Computed values

formula & space group & system & theory & remark & result \\
\hline
surface reaction Co(TMEDA)Cl2(ads) + AlCl3(ads) → Co(TMEDA)Cl(ads) + AlCl4(ads) on CoAl(110) with Al/Co termination & - & tmeda: tetramethylethylenediamine & optB88-vdW//rev-vdW-DF2 & this method puts whole depositions too far uphill; a bond is so stretched that an adsorbate may be little more than its pieces & reaction energy at infinite separation of the adsorbed species -0.92 eV \\
HfZrO4 & Pc & C on O's site next to Sr on Hf's site, an ordered alloy, in its lowest form at each charge & HSE06 & not checked against measurements & hydrostatic strain-induced shift in formation energy for charge state q = -2 at ΔV/V = -1.5%, with EF at the valence band maximum 373 meV; hydrostatic strain-induced shift in formation energy for charge state q = -2 at ΔV/V = +1.5%, with EF at the valence band maximum -354 meV; change in defect formation energy at -2% biaxial strain in the (001) plane for charge state -2, with the Fermi level at the VBM 402 meV; change in defect formation energy at +2% biaxial strain in the (001) plane for charge state -2, with the Fermi level at the VBM -388 meV; ΔEf (q = -2, EF = E_VBM) at -1% strain under uniaxial stress along [100] 70 meV; ΔEf (q = -2, EF = E_VBM) at +1% strain under uniaxial stress along [100] -68 meV \\
hydroxylated monoclinic ZrO2(-111), with 4.5 bridging OH per nm² & - & C atom (bonded to H, 2 C and Mg; one of 5 alike) of intact adsorbed MgCp2, coverage 0.75 per nm² & PBEsol ΔSCF on r2SCAN+rVV10 geometries & its lab check passed, but had no case like this; partly dissociated, with a bond stretched by over 18%; a bond of the surface opens & C 1s core-level binding energy (CLBE, from the surface's pre-adsorption vacuum level, aligned to one measured peak) 288.22 eV \\
a 2-atom Cu cluster on bare Ge(100), with buckled dimers (p(2×2)) & - & lowest form found, unreacted with the surface & HSE06+D3(BJ)//r2SCAN+rVV10 & the same calculation in r2SCAN+rVV10 missed its lab check; an atom lies within the surface; the lowest form lies wholly beneath the top layer & energy gain per atom on clustering of isolated adatoms (positive if clustering is favourable) 0.15 eV; dissociation energy for loss of one atom as an isolated adatom 0.30 eV \\
gaseous dmp & - & name: 3-dimethylaminopropyl radical & binary-encounter-Bethe (BEB) theory on G0W0 levels//ωB97X-D3(BJ) & not checked against measurements & electron-impact ionization rate constant (Maxwellian EEDF, Te = 2 eV) 5.4e-16 m³/s; electron-impact ionization rate constant (Maxwellian EEDF, Te = 3 eV) 3.8e-15 m³/s; electron-impact ionization rate constant (Maxwellian EEDF, Te = 5 eV) 2.3e-14 m³/s; electron-impact ionization rate constant (Maxwellian EEDF, Te = 10 eV) 1.2e-13 m³/s \\
Ru(CO)4 on the Al/Ru-terminated (110) surface of RuAl & - & - & rev-vdW-DF2 & a bond is so stretched that an adsorbate may be little more than its pieces; a ligand is bound by another atom than usual & change in zero-point energy upon adsorption -0.04 eV; net charge of the adsorbed species by Bader analysis -2.47 e; work function shift on adsorption at 1 adsorbate per 1.01 nm² 0.61 eV; largest harmonic frequency of the adsorbed species 1734 cm-1 \\
the aqueous cleavage of the Si-B bond of SiH2(OH)-BH3⁻ (a cluster model of boron-doped silicon) by F⁻ with NH4⁺ & - & 3 further explicit waters, etchant at 1 mol/L, its parts already together, direct path with no adduct & r2SCAN-D4/SMD//B3LYP-D4 & this method missed its lab check; the change with temperature is unreliable & log10 of the reaction rate per bond in 1/s from the Eyring equation at 80 °C with the preassociated etchant complex at 1 M -4.7 \\
isolated Cl adatom on Pt(100) & - & - & transition-state theory on RPBE with r2SCAN+rVV10's prefactor & the same calculation in r2SCAN+rVV10 missed its lab check on barriers & adatom hop rate per path along the easy diffusion direction at 25 °C 8.2e+07 s⁻¹; adatom hop rate per path along the easy diffusion direction at 100 °C 7.6e+08 s⁻¹; adatom hop rate per path along the easy diffusion direction at 250 °C 9.7e+09 s⁻¹; adatom hop rate per path along the easy diffusion direction at 400 °C 4e+10 s⁻¹ \\
Ti2AlN & P63/mmc & Ta replacing Ti & r2SCAN & - & net Bader charge of tantalum 0.67 e; Ta site moment, m(Ta) 0 μB; relaxation volume 1.3 Å³; closest Ta-N contact 2.13 Å \\
bixbyite In2O3 & Ia-3 & Ti on In's site next to interstitial O, charge +2, spin 1/2, on the In site with 6 O at a mean 2.19 Å, about C1 symmetry, nucleus: Ti with 7 O at 1.91 to 2.13 Å, part of the defect, 2.13 Å from the atom with the most spin & HSE06 & transition-metal guests' couplings missed their lab check & isotropic HFCC of titanium-47 1.15 MHz; dipolar hyperfine constant T for ⁴⁷Ti (A∥ = a_iso + 2T) 0.26 MHz \\
adlayer of Cp on Si/Ti-terminated Ti5Si3(0001) & - & simulation cell of 1.44 nm² in the surface plane & rev-vdW-DF2 & the surface itself rearranges; a forced packing, past saturation & surface work function at 4.9 adsorbates/nm² 4.61 eV; average Bader charge per adsorbate at a coverage of 4.9 nm⁻² -0.60 e \\
O vacancy near the interface of nitrided SiO2 on 4H-SiC(11-20) & - & 2.0 Å from interface 1 in a-SiO2, coordinated by 2 Si & HSE06 & one site in one model; a metastable level; this method missed its lab check & Fermi level above the 4H-SiC VBM at which charge states +2 and +1 have equal formation energy 0.59 eV; energy of the 4H-SiC CBM above the +2/+1 transition level 2.54 eV; defect level (+2/+1) above EV of a-SiO2 3.14 eV; energy from the +2/+1 transition level up to the amorphous SiO2 CBM 4.34 eV \\
hexagonal La2O3 & P-3m1 & Ti on La's site, net spin 1 μB at charge +2 and 0 μB at charge +1 & HSE06 & the host also self-traps holes; such energies were too low in their lab check & vertical optical ionization energy, hole to the valence band, initial charge state +2 1.72 eV \\
amorphous In-Zn-O with In:Zn = 2:1 & - & O atom (bonded to 4 In; 3.99 Å from the defect) at an O vacancy (charge +2; the missing O was bonded to 3 In and 1 Zn; nearest metals In at 2.3 Å, In at 2.5 Å, In at 2.6 Å, In at 2.8 Å and Zn at 2.9 Å) & LAK on r2SCAN geometries & such values missed their lab check; a learned potential made the glass; includes a lasting rearrangement of the glass & nuclear quadrupole coupling constant C_Q of ¹⁷O -3.01 MHz \\
diamond cubic Si & Fd-3m & Pt on Si's site next to Te on Si's site, charge +1, spin 1/2, about Cs symmetry, nucleus: Pt with 3 Si at 2.32 to 2.33 Å and 1 Te at 2.59 Å, part of the defect and with the most spin & DD-PBE0 on HSE06 geometries & transition-metal guests' couplings missed their lab check; the orbital term is left out, and may be large & anisotropic ¹⁹⁵Pt hyperfine coupling constant b (A∥ = a + 2b) 263 MHz \\
β-Si3N4(0001) terminated with 6.0 NH2 and 6.0 NH groups per nm² & - & reaction N-InMe2* + N2H4 → N-InMe(NHNH2)* + CH4 (co-reactant's ligand exchange; following N-H* + InMe3 → N-InMe2* + CH4; the grafted In is bonded to one N and two NH2 of the surface), periodic cell with a 1.50 nm² cross section & HSE06-D3(BJ)//r2SCAN+rVV10 with a ωB97M-V cluster correction & not checked against measurements & ΔE from infinitely separated reactants to infinitely separated products -0.45 eV; energy of the adsorbed products relative to the separated reactants, prior to desorption -0.65 eV; ΔE for desorption of the volatile product 0.20 eV \\
reaction IrCl(CO)3* → IrCl(CO)2* + CO* on Si-terminated IrSi(011) (axes b < a < c) precovered with 7.6 Cl per nm² & - & simulation cell of 1.57 nm² in the surface plane & harmonic transition-state theory on r2SCAN+rVV10//rev-vdW-DF2 & the same calculation in rev-vdW-DF2 missed its lab check on clean surfaces' barriers; a bond is so stretched that an adsorbate may be little more than its pieces; the layer rearranges into a higher form than its reference, and a lower one may exist; an adsorbed state may be short-lived; it may split as it lands; may be too fast, as any rise to the separated fragments isn't counted & log10 kf(200 °C) in s⁻¹ 8.7; log10 kf(300 °C) in s⁻¹ 9.4; log10 kf(400 °C) in s⁻¹ 9.8 \\
a-Hf0.5Zr0.5O2 on a-SiO2 & - & Zr atom (bonded to 5 O at 1.94 to 2.25 Å and 1 Si at 2.88 Å; 2.0 Å from the defect's centre; 1.2 Å into the amorphous Hf0.5Zr0.5O2 from the interface) at an O vacancy (charge 0; 0.3 Å into the amorphous Hf0.5Zr0.5O2 from the interface) in a stack & PBEsol ΔSCF on HSE06 geometries & atoms' shifts narrowly missed their lab check; one small model of the interface & ΔEB(Zr 3d) referenced to the average line position inside the a-Hf0.5Zr0.5O2 layer without the defect -0.38 eV; initial-state part of ΔEB(Zr 3d) w.r.t. the mean EB of interior sites in amorphous Hf0.5Zr0.5O2 with the defect absent -0.35 eV; Zr 3d binding energy shift arising from final-state effects, relative to the average line inside the amorphous Hf0.5Zr0.5O2 in the absence of the defect -0.03 eV \\
amorphous InGaZnO4 surface with 6.9 OH groups per nm² & - & band of the symmetric C-H stretch of CH3 bonded to C (one mode per cell) at the reacting site before the step O-H* + O-ZnEt* → (O)2Zn* + C2H6 (earlier: ZnEt2 binds at O-H and loses Et as C2H6), lateral cell size 1.2 nm² & r2SCAN+rVV10 & such values missed their lab check in r2SCAN+rVV10; one small patch, and a learned potential made the glass & harmonic normal-mode frequency 2990 cm-1; anharmonic vibrational frequency in the Morse approximation 2857 cm-1; harmonic vibrational frequency upon H-to-D isotopic substitution 2148 cm-1 \\
gaseous Ir(CO) & - & name: carbonyliridium & binary-encounter-Bethe (BEB) theory on G0W0 levels//ωB97X-D3(BJ) & not checked against measurements & total electron ionization cross section at 10 eV 0.421 Å²; total electron ionization cross section at 12 eV 1.48 Å²; total electron ionization cross section at 15 eV 2.93 Å²; total electron ionization cross section at 20 eV 5.13 Å²; total electron ionization cross section at 30 eV 8.00 Å²; total electron ionization cross section at 50 eV 10.1 Å² \\
gas-phase ion-pair formation e⁻ + ZnMe2(NCMe) → ZnMe(NCMe)⁺ + CH3⁻ + e⁻ & - & NCMe: acetonitrile & CCSD(T)//ωB97X-D3(BJ) & not checked against measurements & thermochemical threshold at 0 K 7.91 eV \\
SiH3SiH2 adsorbed at 4.0 N(CH3)2 nm⁻² precoverage on the Si-terminated tetragonal WSi2(112) surface & - & simulation cell of 1.24 nm² in the surface plane & RPBE//rev-vdW-DF2 & the same calculation in rev-vdW-DF2 missed its lab check on clean surfaces & formation energy w.r.t. SiH4(g) + H2(g) 0.67 eV; adsorption energy difference from the bare surface (positive if weaker) 1.08 eV \\
zincblende Si0.5Ge0.5 & F-43m & C–vacancy defect pair (C_Si–V_Si), an ordered alloy, charge -1, Cs symmetry, local vibrational mode: the 3rd highest of 3 & r2SCAN & the ground state's spin is unsure; a nearby empty level may soften the modes too much; the cell may be too small & mode frequency (harmonic) 501 cm-1; vibrational wavenumber in the harmonic approximation using a cell with 64 sites and a single k point 529 cm-1; ω_harm (¹²C → ¹³C at the defect's C) 483 cm-1 \\
Zn-substituted perovskite SrHfO3 (1 Zn on Sr sites per 8 formula units) & - & zero stress, Pm & r2SCAN+rVV10 & not checked against measurements & mean Sr–X distance (X = bonded atom) 2.653 Å; minimum first-shell bond length R_min of Sr 2.470 Å; effective coordination number of Sr 7.9; Δr_max(Sr) from the ideal site 0.22 Å; mean Zn–X distance (X = bonded atom) 2.046 Å; minimum first-shell bond length R_min of Zn 1.989 Å \\